Simulation summary

triclinic SnGe11 (No. 1), arsenic-for-germanium substitution (AsGe) (site 9 of 11), 1 of 33 replaced; PBEsol; density of states within about 0.4 eV of the Fermi energy 0.160 states/eV per atom
tetragonal Ge2C (No. 141), (110) slab, 7.4 Å thin film; HSE06; theoretical E_g 0.0 eV